First-principles data

Ni$_{4}$Hg$_{3}$Sn$_{3}$ (P2/m, monoclinic) by PET-OMat-S (machine-learned potential) → Voigt–Reuss–Hill shear modulus 32.78 GPa, aggregate Young's modulus Y (VRH) 88.07 GPa, VRH Poisson's ratio 0.343, longitudinal wave speed c$_{L}$ in a polycrystal 3.563 km s⁻¹, S-wave velocity of the polycrystalline material 1.740 km s⁻¹, elastic Debye temperature θ$_{D}$ 220.9 K
ZnScAlO$_{4}$ (Imma, orthorhombic) by MACE-MPA-0+D3(BJ) (machine-learned potential) → Voigt–Reuss–Hill shear modulus 80.98 GPa, aggregate Young's modulus Y (VRH) 211.4 GPa, VRH Poisson's ratio 0.305, longitudinal wave speed c$_{L}$ in a polycrystal 8.093 km s⁻¹, S-wave velocity of the polycrystalline material 4.282 km s⁻¹, elastic Debye temperature θ$_{D}$ 644.4 K
ordered ZnS$_{0.75}$Te$_{0.25}$ (P3m1, trigonal) by PBEsol → Voigt–Reuss–Hill shear modulus 30.67 GPa, aggregate Young's modulus Y (VRH) 80.04 GPa, elastic stiffness c11 112.7 GPa, elastic stiffness c12 50.73 GPa, elastic stiffness c13 39.36 GPa
InGaAlAs$_{3}$ (P3m1, trigonal) by SevenNet-0 (machine-learned potential) → Voigt–Reuss–Hill shear modulus 22.05 GPa, aggregate Young's modulus Y (VRH) 58.06 GPa, elastic stiffness c11 86.27 GPa, elastic stiffness c12 38.19 GPa, elastic stiffness c13 32.97 GPa, elastic stiffness c33 94.57 GPa
Cu$_{6}$ZnGe (P$\bar{6}$m2, hexagonal) by PET-OMAD-S (machine-learned potential) → Voigt–Reuss–Hill shear modulus 45.21 GPa, aggregate Young's modulus Y (VRH) 121.9 GPa, elastic stiffness c11 191.3 GPa, elastic stiffness c12 116.5 GPa, elastic stiffness c13 90.70 GPa, elastic stiffness c33 228.5 GPa
ordered Cd$_{0.5}$Hg$_{0.5}$Se (P$\bar{4}$m2, tetragonal) by RPBE → Voigt–Reuss–Hill shear modulus 12.58 GPa, aggregate Young's modulus Y (VRH) 34.16 GPa, elastic stiffness c11 62.41 GPa, elastic stiffness c12 23.49 GPa, elastic stiffness c13 35.05 GPa, elastic stiffness c33 48.48 GPa
SnZrGe2 (P3m1) by PET-OMAD-S (machine-learned potential) → Voigt–Reuss–Hill shear modulus 9.52 GPa, aggregate Young's modulus Y (VRH) 27.29 GPa, elastic stiffness c11 62.56 GPa, elastic stiffness c12 57.61 GPa, elastic stiffness c13 68.40 GPa, elastic stiffness c33 183.8 GPa
ordered In$_{0.5}$Ga$_{0.5}$Sb (P3m1, trigonal) by PBE → Voigt–Reuss–Hill shear modulus 22.40 GPa, aggregate Young's modulus Y (VRH) 56.41 GPa, elastic stiffness c11 70.45 GPa, elastic stiffness c12 26.15 GPa, elastic stiffness c13 18.21 GPa, elastic stiffness c33 85.95 GPa
ordered Mg$_{0.2}$Cd$_{0.4}$Zn$_{0.4}$O (R3m, rhombohedral) by MACE-MPA-0 (machine-learned potential) → Voigt–Reuss–Hill shear modulus 27.99 GPa, aggregate Young's modulus Y (VRH) 76.96 GPa, elastic stiffness c11 147.4 GPa, elastic stiffness c12 73.21 GPa, elastic stiffness c13 72.40 GPa, elastic stiffness c33 200.5 GPa
AgCuIn (I4mm, tetragonal) by MACE-MPA-0 (machine-learned potential) → Voigt–Reuss–Hill shear modulus 15.87 GPa, aggregate Young's modulus Y (VRH) 44.67 GPa, elastic stiffness c11 82.91 GPa, elastic stiffness c12 77.67 GPa, elastic stiffness c13 77.27 GPa, elastic stiffness c33 102.5 GPa
ordered NaTa$_{0.5}$Nb$_{0.5}$O$_{3}$ (P4/mmm, tetragonal) by PBE → Voigt–Reuss–Hill shear modulus 107.6 GPa, aggregate Young's modulus Y (VRH) 271.2 GPa, elastic stiffness c11 323.6 GPa, elastic stiffness c12 169.6 GPa, elastic stiffness c13 71.14 GPa
ZrSn$_{3}$S$_{8}$ (R$\bar{3}$m, rhombohedral) by PET-OMat-S (machine-learned potential) → Voigt–Reuss–Hill shear modulus 22.95 GPa, aggregate Young's modulus Y (VRH) 56.89 GPa, elastic stiffness c11 73.69 GPa, elastic stiffness c12 21.23 GPa, elastic stiffness c13 15.77 GPa, elastic stiffness c33 74.81 GPa